Calculated properties

crystal	space group	functional	theoretical band gap [eV]
YNi4Sb2	P42/mnm	HSE06	0.00
Ba4SeSTe2	Pmm2	DD-RSH-CAM	2.79